First-principles data

According to r²SCAN, ZnIn2Ga8 (space group P4/mmm) has a spectral extent of optical hyperbolicity of 0.00 eV and a mean ε2 over 800–2500 nm (interband only, no Drude term) of 104.
According to r²SCAN, Y2Ni3IrGa4 (space group P-4m2) has a spectral extent of optical hyperbolicity of 0.00 eV and a mean ε2 over 800–2500 nm (interband only, no Drude term) of 35.
At the r²SCAN level, Ca3Pd3Zn2 (space group Cmcm) shows a spectral extent of optical hyperbolicity of 0.00 eV and a mean ε2 over 800–2500 nm (interband only, no Drude term) of 40.
At the r²SCAN level, Y4Ni2Zn5 (space group P2/m) shows a spectral extent of optical hyperbolicity of 0.00 eV and a mean ε2 over 800–2500 nm (interband only, no Drude term) of 41.
According to r²SCAN, LiAg2ZnCl6 (space group P1) has a spectral extent of optical hyperbolicity of 0.35 eV and a mean ε2 over 800–2500 nm (interband only, no Drude term) of 1.4.
According to r²SCAN, YbH2 (space group P6_3/mmc) has a spectral extent of optical hyperbolicity of 0.00 eV and a mean ε2 over 800–2500 nm (interband only, no Drude term) of 9.6.
According to r²SCAN, MgPd5 (space group Cmmm) has a spectral extent of optical hyperbolicity of 0.00 eV and a mean ε2 over 800–2500 nm (interband only, no Drude term) of 48.
At the r²SCAN level, La3Al4Ge2 (space group C2/m) shows a spectral extent of optical hyperbolicity of 0.00 eV and a mean ε2 over 800–2500 nm (interband only, no Drude term) of 25.